At the r²SCAN+rVV10 and r²SCAN level, Sr$_{2}$MgBiSb [Cmc2$_{1}$, No. 36] shows a strongest IR peak position of 113 cm^-1, an absolute infrared intensity of the most intense band of 230 km/mol, a total IR intensity of 1049 km/mol and a wavenumber of the highest-lying longitudinal polar phonon of 257 cm^-1.
At the r²SCAN+rVV10 and r²SCAN level, RbNaS [P4/nmm, No. 129] shows a strongest IR peak position of 204 cm^-1, an absolute infrared intensity of the most intense band of 309 km/mol, a total IR intensity of 524 km/mol and a wavenumber of the highest-lying longitudinal polar phonon of 279 cm^-1.